Calculated properties

Task: estimate the LAK on r²SCAN geometries result for a Ga atom (bonded to 4 O and 1 H; to 4 O without the defect; 1.75 Å from the defect) at an O vacancy holding one H (charge +1; as H on metal; the missing O was bonded to 1 In and 2 Ga; nearest metals Ga at 1.8 Å, Ga at 2.0 Å, In at 2.5 Å, In at 3.2 Å and Zn at 3.2 Å) in amorphous InGaZnO4 (cooled at 270 K/ps) (remark: such values missed their lab check; a learned potential made the glass; includes a lasting rearrangement of the glass).
Answer: ⁷¹Ga NMR quadrupolar coupling parameter C_Q -32.4 MHz

Task: estimate the r²SCAN result for a Ga atom (bonded to 4 O at 1.79 to 1.91 Å) in non-crystalline Ga2O3 (defect-free, quenched sample 1) (remark: such values missed their lab check; a learned potential made the glass).
Answer: ⁷¹Ga NMR quadrupolar coupling parameter C_Q 21.2 MHz and η (EFG) 0.64